First-principles data

formula	symmetry	case	functional	remark	isotropic ¹⁷⁷Hf hyperfine coupling a [MHz]	axial ¹⁷⁷Hf hyperfine coupling b (A∥ = a + 2b) [MHz]
hafnium(IV) oxide (HfO₂)	Pca2₁, no. 29	Ti substituting for Hf, charge -1, spin 1/2, about C1 symmetry, nucleus: Hf with 7 O at 2.05 to 2.27 Å, 3.54 Å from the atom with the most spin	DD-PBE0 on HSE06 geometries	hardly checked against measurements for such a metal; the electron may be partly the host's own; the isotropic part lacks core polarization	4.89	0.20
hafnium zirconate (HfZrO₄)	Pc, no. 7	complex of Ti substituting for Hf and an interstitial H atom, polar orthorhombic phase, Hf and Zr in alternate (001) planes, charge -3, spin 1, about C1 symmetry, nucleus: Hf with 7 O at 2.04 to 2.28 Å, 3.53 Å from the atom with the most spin	DD-PBE0 on HSE06 geometries	hardly checked against measurements for such a metal; the isotropic part lacks core polarization	2.44	0.14